Computed values

r2SCAN gives CoNi6Ga (P4/mmm) a largest atomic moment of 2.20 μB, a magnetisation of 0.74 T, a size of the spin polarisation at Fermi level of 77 % and a lead of parallel spins over the best other order of 24 meV per magnetic atom.